Q: What does r2SCAN+D3(BJ)-ATM give for Zr on the Hf site (Zr_Hf) (10-fold site) in a sheet of ordered HfTe1.5S1.5 (doped with 25% zirconium, biaxially strained in-plane by +1%)?
A: The work function is 4.80 eV.

Q: What does PW91 give for the (010) surface plane of In4Sn [#12] (slab thickness = 7.1 Å)?
A: The calculated band gap is 0.00 eV.

Task: estimate the optB86b-vdW result for pyrite-type palladium diselenide.
Answer: density of states within about 0.4 eV of the Fermi level 0.580 states/eV per atom

Q: What does PBEsol give for the (0001) surface of Co3Ru [P63/mmc] (4.0 Å film)?
A: The magnetic moment is 1.35 μB per atom.

Experimentally, TiO2 (orthorhombic) has a density of 4170 kg/m³ (293 K).
Q: What does PBEsol give for titanium dioxide [#194]?
A: The lattice constant a is 5.903 Å, the lattice constant c is 9.622 Å, the density is 1.827 g/cm³, the mean distance to the nearest neighbour is 1.806 Å and the mean distance from Ti to its 4 nearest neighbours is 1.806 Å.

Q: What does LDA give for YSc2N3 [#164] (remark: doubtful: it includes the strain energy of another functional's geometry)?
A: The formation energy is -2.28 eV per atom.

Q: What does PBE+D3(BJ) give for a sheet of WSTe [R3m] (1 layer) (remark: doubtful)?
A: The ionization energy is 4.36 eV.

Task: estimate the PBE result for the (11-20) surface of B2NP [R3m] (10.2 Å film).
Answer: mean distance to the nearest neighbour 1.644 Å, distance between the film's outermost nuclei 9.560 Å and shortest distance between two atoms 1.484 Å